Computed values

compound, symmetry, theory, remark, enthalpy of mixing ΔH_mix from the I4/mmm end members Cs2MgBr4 and Cs2MgI4 [meV atom⁻¹]
Cs2MgI2Br2, I4/mmm, LDA, doubtful: it includes the strain energy of another functional's geometry, -26.24
orthorhombic Cs2MgI3Br, Immm, HISS, doubtful: it includes the strain energy of another functional's geometry, -4.778